DFT results

| Formula | Symmetry | Method | Calculated band gap [eV] |
|---|---|---|---|
| sodium yttrium fluoride (NaYF₄) | P3 | r2SCAN+rVV10 | 8.54 |
| cesium dibromochloride (CsBr₂Cl) | Pnma | DFT-HSE06 | 3.51 |
| Cs₃Tl₃WO₆ | R3 | DFT-HSE06 | 3.21 |
| Li₂HgSnTe₄ | I-4 | DD-RSH-CAM with spin-orbit coupling | 1.86 |
| In2TeSe | R3m | DFT-r2SCAN | 0.67 |
| CaB₂S₄ | R3c | DFT-r2SCAN | 2.37 |
| ThNiSi₂ | Cmcm | DFT-r2SCAN | 0.00 |
| NaTe | P6₃/mmc | DFT-HSE06 | 0.00 |
| potassium hexafluorostannate(IV) (K₂SnF₆) | P-31c | PBE0 | 8.63 |
| Rb2NbVO6 | P21/m | DFT-HSE06 | 4.77 |
| AgCd₂AlTe₄ | I-42m | DD-r2SCANH with spin-orbit coupling | 1.90 |
| PdBrF | P3m1 | GW (G0W0 from r2SCAN) | 2.35 |